Calculated properties

We ran r2SCAN on NbMnPd2 [P4/mmm] (remark: metallic, and in good metals electrons carry most of the heat) and found that its bulk-to-shear modulus ratio is 2.01, its speed of longitudinal sound waves is 5.25 km/s, its shear wave velocity is 2.87 km/s, its mean sound velocity v_m is 3.20 km/s, its Debye characteristic temperature is 385 K and its minimal lattice thermal conductivity (k_min) is 1.0 W m⁻¹ K⁻¹.
We ran r2SCAN on Y2Re3Si5 [P4/mnc] (remark: metallic, and in good metals electrons carry most of the heat) and found that its bulk-to-shear modulus ratio is 1.81, its speed of longitudinal sound waves is 5.86 km/s, its shear wave velocity is 3.30 km/s, its mean sound velocity v_m is 3.67 km/s, its Debye characteristic temperature is 429 K and its minimal lattice thermal conductivity (k_min) is 1.1 W m⁻¹ K⁻¹.
We ran r2SCAN on Mg2Ni5CuB2 [P4/mbm] (remark: metallic, and in good metals electrons carry most of the heat) and found that its bulk-to-shear modulus ratio is 2.36, its speed of longitudinal sound waves is 6.26 km/s, its shear wave velocity is 3.26 km/s, its mean sound velocity v_m is 3.65 km/s, its Debye characteristic temperature is 493 K and its minimal lattice thermal conductivity (k_min) is 1.5 W m⁻¹ K⁻¹.
When Ta5NbC6 [C2/m] is calculated with r2SCAN (remark: metallic, and in good metals electrons carry most of the heat), the bulk-to-shear modulus ratio is 1.46, the speed of longitudinal sound waves is 6.94 km/s, the shear wave velocity is 4.15 km/s, the mean sound velocity v_m is 4.60 km/s, the Debye characteristic temperature is 613 K and the minimal lattice thermal conductivity (k_min) is 1.7 W m⁻¹ K⁻¹.